{"compound": "KBr₂Cl", "space_group": "R-3m, no. 166", "method": "rSCAN", "ΔH_mix relative to KBr₃ (R-3m) and KCl₃ (R-3m) [meV atom⁻¹]": 65.99}
{"compound": "KBrCl₂", "space_group": "R-3m, no. 166", "method": "PET-OMAD-S (machine-learned potential)", "ΔH_mix relative to KBr₃ (R-3m) and KCl₃ (R-3m) [meV atom⁻¹]": -71.55}